Simulation summary

the Bethe-Salpeter equation (on r2SCAN's bands, from HSE06's gap) predicts that GeBrF (P2$_1$/c) (gap: HSE06) has a first optically allowed excitonic transition energy (using the HSE06 bandgap) of 3.76 eV.
the Bethe-Salpeter equation (on r2SCAN's bands, from HSE06's gap) gives Cs2VOF5 (I4mm) (gap: HSE06) a first optically allowed excitonic transition energy (using the HSE06 bandgap) of 2.75 eV.
the Bethe-Salpeter equation (on r2SCAN's bands, from HSE06's gap) gives BaCO$_3$ (P6$_3$mc) (gap: HSE06) a first optically allowed excitonic transition energy (using the HSE06 bandgap) of 5.78 eV.
the Bethe-Salpeter equation (on r2SCAN's bands, from HSE06's gap) gives SrGe$_2$S$_5$ (Fd$\bar{3}$m) (gap: HSE06) a first optically allowed excitonic transition energy (using the HSE06 bandgap) of 3.17 eV.
the Bethe-Salpeter equation (on r2SCAN's bands, from HSE06's gap) gives LiAlBr4 (I-4) (gap: HSE06) a first optically allowed excitonic transition energy (using the HSE06 bandgap) of 4.47 eV.